Simulation summary

Mg₂N₄SiSn in Cm, superlattice with 1/1 periodicity | r²SCAN (remark: doubtful) | hole effective mass (harmonic mean over directions) 1.635 m_0
Rb2SrCaAs2 in P-4m2 | GGA-PBEsol | hole effective mass (harmonic mean over directions) 0.933 m_0 | Voigt–Reuss–Hill shear modulus 9.33 GPa | E_Hill 24.35 GPa | stiffness matrix element C11 40.63 GPa | stiffness matrix element C12 5.10 GPa | stiffness matrix element C13 15.32 GPa
C₂CdHgN₄ in R3̄m, superlattice with 2/2 periodicity | r²SCAN | hole effective mass (harmonic mean over directions) 1.077 m_0
MgSnO3 in Cmcm | HSE06 (remark: doubtful) | hole effective mass (harmonic mean over directions) 1.947 m_0
At₄CdMg in I4̄, superlattice with 1/1 periodicity | GGA-PBEsol | hole effective mass (harmonic mean over directions) 0.479 m_0
lanthanum lutetium oxide LaLuO₃ in P2/c, superlattice with 2/2 periodicity | GGA-PBEsol (remark: doubtful) | hole effective mass (harmonic mean over directions) 2.078 m_0
Ge₂SSe₃Sn₂ in Pm, superlattice with 4/4 periodicity | LDA | hole effective mass (harmonic mean over directions) 0.310 m_0
aluminum gallium selenide AlGaSe₃ in Pmm2, superlattice with 1/1 periodicity | r²SCAN | hole effective mass (harmonic mean over directions) 0.832 m_0